First-principles data

r2SCAN meta-GGA gives HfO8Ti2Zr (#82) a heat of formation of -3.54 eV atom⁻¹.
DFT-LDA gives carbon-site boron (site 1 of 2) in C3HfTa2 (#71) (-1.5% (001) biaxial strain ({110} of the parent cubic lattice), 1 out of 15 replaced) a density of states N(E) averaged over approximately E_F ± 0.4 eV of 0.267 states/eV per atom.